Simulation summary

r²SCAN+U+rVV10 shifted to the HSE06 gap gives Tl2NiCl5 (space group P4/mmm) a n(0) of 2.23, an ε_inf of 4.99, a n(589 nm) of 2.21, a zero-frequency electronic birefringence Δn(0) of 0.254, a birefringence at 589 nm of 0.570 and an optical absorption edge at 1 μm⁻¹ (direct transitions only) of 1.55 eV.

r²SCAN+rVV10 shifted to the HSE06 gap gives LaGaSe2 (space group P2_1/m) a n(0) of 3.42, an ε_inf of 11.7, a n(589 nm) of 4.38, a zero-frequency electronic birefringence Δn(0) of 0.425, a birefringence at 589 nm of 0.849 and an optical absorption edge at 1 μm⁻¹ (direct transitions only) of 1.55 eV.

r²SCAN+U shifted to the HSE06 gap gives Ni3TeO6 (space group R3) a n(0) of 2.06, an ε_inf of 4.22, a n(589 nm) of 2.11, a zero-frequency electronic birefringence Δn(0) of 0.004, a birefringence at 589 nm of 0.001 and a νd of 27.

r²SCAN+rVV10 shifted to the HSE06 gap gives SrGeSe3 (space group C2/m) a n(0) of 2.56, an ε_inf of 6.55, a n(589 nm) of 2.85, a zero-frequency electronic birefringence Δn(0) of 0.271, a birefringence at 589 nm of 0.371 and an optical absorption edge at 1 μm⁻¹ (direct transitions only) of 2.39 eV.

r²SCAN shifted to the HSE06 gap predicts that Na3Mg2RuO6 (space group C2/m) has a n(0) of 2.03, an ε_inf of 4.12, a n(589 nm) of 2.14, a zero-frequency electronic birefringence Δn(0) of 0.138, a birefringence at 589 nm of 0.186 and a νd of 10.

r²SCAN+rVV10 shifted to the HSE06 gap gives K3CeBi3S8 (space group R-3m) a n(0) of 2.50, an ε_inf of 6.23, a n(589 nm) of 2.69, a zero-frequency electronic birefringence Δn(0) of 0.270, a birefringence at 589 nm of 0.375 and an optical absorption edge at 1 μm⁻¹ (direct transitions only) of 2.52 eV.

r²SCAN+U shifted to the HSE06 gap predicts that FeSc2TiO6 (space group P1) has a n(0) of 2.18, an ε_inf of 4.77, a n(589 nm) of 2.28, a zero-frequency electronic birefringence Δn(0) of 0.065, a birefringence at 589 nm of 0.074 and an optical absorption edge at 1 μm⁻¹ (direct transitions only) of 2.64 eV.

r²SCAN+U shifted to the HSE06 gap gives CoTeO4 (space group P21/c) a n(0) of 2.11, an ε_inf of 4.46, a n(589 nm) of 2.21, a zero-frequency electronic birefringence Δn(0) of 0.121, a birefringence at 589 nm of 0.123 and an optical absorption edge at 1 μm⁻¹ (direct transitions only) of 2.75 eV.